Computed values

Within RPBE+D3, CaMgCuO$_{3}$ (calcium magnesium copper oxide) (Imm2, orthorhombic) (under 4 GPa pressure) is found to have a D(E) averaged from about 0.2 eV below to about 0.2 eV above E$_{F}$ of 0.117 states/eV per atom.
the Na-Y-Bi compound NaYBi$_{6}$ (P4/mmm, tetragonal) (+1.5% [001] uniaxial strain) was studied in DFT (LDA), where its D(E) averaged from about 0.2 eV below to about 0.2 eV above E$_{F}$ equals 0.473 states/eV per atom, its ΔE vs. the undeformed cell equals 0.410 meV/atom and its uniaxial stress (tension positive) equals 0.426 GPa.
HfTi$_{3}$N$_{4}$ (hafnium titanium nitride) (P4/mmm, tetragonal) ((100) plane strained biaxially by +1.5%) was studied in DFT-PBE, where its D(E) averaged from about 0.2 eV below to about 0.2 eV above E$_{F}$ equals 0.435 states/eV per atom, its ΔE vs. the undeformed cell equals 7.248 meV/atom and its average in-plane stress (σ$_{xx}$ + σ$_{yy}$)/2 (tensile > 0) equals 7.546 GPa.
Within DFT (LDA), Nb$_{2}$ZrC (niobium zirconium carbide) (P6$_{3}$/mmc, hexagonal) is found to have a D(E) averaged from about 0.2 eV below to about 0.2 eV above E$_{F}$ of 1.050 states/eV per atom.
HfRu2NiSi4 (Pm) was studied in WC, where its D(E) averaged from about 0.2 eV below to about 0.2 eV above E$_{F}$ equals 0.336 states/eV per atom.
Within PBEsol+SOC, Ag3Sb (Pmm2) is found to have a D(E) averaged from about 0.2 eV below to about 0.2 eV above E$_{F}$ of 0.292 states/eV per atom and a mean Fermi speed of 9.046 10⁵ m/s.
WMoN2 (P-6m2) (+1.8% shear strain between [11-20] and [0001]) was studied in DFT-PBE, where its D(E) averaged from about 0.2 eV below to about 0.2 eV above E$_{F}$ equals 0.446 states/eV per atom, its ΔE vs. the undeformed cell equals 2.625 meV/atom and its shear stress σ$_{s}$ equals 4.706 GPa.
rock-salt SnAs (Fm-3m) was studied in WC, where its D(E) averaged from about 0.2 eV below to about 0.2 eV above E$_{F}$ equals 0.343 states/eV per atom and its mean Fermi speed equals 14.07 10⁵ m/s.
InGa$_{2}$AlSe$_{6}$ (indium gallium aluminum selenide) (R3, rhombohedral) ((0001) plane strained biaxially by +2.4%) was studied in DFT-PBEsol (remark: doubtful), where its D(E) averaged from about 0.2 eV below to about 0.2 eV above E$_{F}$ equals 0.018 states/eV per atom.
the Mg-Cd-Ga compound MgCdGa (I$\bar{4}$m2, tetragonal) was studied in DFT-PBE, where its D(E) averaged from about 0.2 eV below to about 0.2 eV above E$_{F}$ equals 0.431 states/eV per atom and its mean Fermi speed equals 11.01 10⁵ m/s.
the Co-Cu-Al compound CoCuAl$_{2}$ (P4/mmm, tetragonal) was studied in DFT (LDA), where its D(E) averaged from about 0.2 eV below to about 0.2 eV above E$_{F}$ equals 0.483 states/eV per atom and its mean Fermi speed equals 4.477 10⁵ m/s.
ZnCNi$_{3}$ (Pm$\bar{3}$m, cubic) was studied in DFT (LDA), where its D(E) averaged from about 0.2 eV below to about 0.2 eV above E$_{F}$ equals 0.800 states/eV per atom.
Within DFT (LDA), CdHgTe$_{2}$ (cadmium mercury telluride) (P4/mmm, tetragonal) (-0.75% [001] uniaxial strain) is found to have a D(E) averaged from about 0.2 eV below to about 0.2 eV above E$_{F}$ of 0.466 states/eV per atom, a ΔE vs. the undeformed cell of 0.474 meV/atom and a uniaxial stress (tension positive) of -0.796 GPa.
TiN (Fm-3m) (on the lattice of HfN) was studied in revPBE, where its D(E) averaged from about 0.2 eV below to about 0.2 eV above E$_{F}$ equals 0.549 states/eV per atom and its mean Fermi speed equals 5.745 10⁵ m/s.
Within DFT-r2SCAN, SrIn2Si2 (I4/mmm) is found to have a D(E) averaged from about 0.2 eV below to about 0.2 eV above E$_{F}$ of 0.384 states/eV per atom.
Within DFT-PBE, TiHfCN (P4/mmm, tetragonal) is found to have a D(E) averaged from about 0.2 eV below to about 0.2 eV above E$_{F}$ of 0.293 states/eV per atom, a mean Fermi speed of 6.701 10⁵ m/s, an isotropic shear modulus μ (Hill approximation) of 190.2 GPa, a modulus of elasticity (Hill average) of 458.0 GPa, a second-order elastic constant C$_{11}$ of 525.2 GPa and a second-order elastic constant C$_{12}$ of 165.3 GPa.
B2 AlNi (Pm-3m) was studied in DFT-r2SCAN, where its D(E) averaged from about 0.2 eV below to about 0.2 eV above E$_{F}$ equals 0.404 states/eV per atom and its mean Fermi speed equals 7.485 10⁵ m/s.
Within DFT-PBE, TaNbAsP (Imm2, orthorhombic) ((100) plane strained biaxially by -2.4%) (remark: doubtful: the k-mesh, or the interpolation on it, may be too coarse) is found to have a D(E) averaged from about 0.2 eV below to about 0.2 eV above E$_{F}$ of 0.136 states/eV per atom.
Within DFT-PBEsol, the Co-Ag-Zn compound CoAgZn$_{2}$ (P4/mmm, tetragonal) (remark: doubtful) is found to have a D(E) averaged from about 0.2 eV below to about 0.2 eV above E$_{F}$ of 0.515 states/eV per atom.
Within DFT-PBEsol, TaVS$_{5}$ (tantalum vanadium sulfide) (I4mm, tetragonal) (in the TaNbS$_{5}$ lattice) is found to have a D(E) averaged from about 0.2 eV below to about 0.2 eV above E$_{F}$ of 0.638 states/eV per atom.
the Sr-Al compound SrAl$_{4}$ (I4/mmm, tetragonal) ((100) plane strained biaxially by +1.6%) was studied in DFT-PBEsol, where its D(E) averaged from about 0.2 eV below to about 0.2 eV above E$_{F}$ equals 0.282 states/eV per atom, its ΔE vs. the undeformed cell equals 3.395 meV/atom and its average in-plane stress (σ$_{xx}$ + σ$_{yy}$)/2 (tensile > 0) equals 1.583 GPa.
InBi (P4/nmm) was studied in DFT (LDA), where its D(E) averaged from about 0.2 eV below to about 0.2 eV above E$_{F}$ equals 0.259 states/eV per atom and its mean Fermi speed equals 6.769 10⁵ m/s.
Within RPBE, Sb$_{2}$RuFeO$_{6}$ (R3, rhombohedral) is found to have a D(E) averaged from about 0.2 eV below to about 0.2 eV above E$_{F}$ of 0.642 states/eV per atom, a degree of spin polarisation around E$_{F}$ of 30.35 % and a highest spin magnetic moment among all atomic sites of 3.646 μ_B.
Ge$_{2}$SiC (Pmm2, orthorhombic) (+2% [010] uniaxial strain) was studied in DFT-PBE, where its D(E) averaged from about 0.2 eV below to about 0.2 eV above E$_{F}$ equals 0.219 states/eV per atom, its mean Fermi speed equals 8.917 10⁵ m/s, its ΔE vs. the undeformed cell equals 3.033 meV/atom and its uniaxial stress (tension positive) equals 2.865 GPa.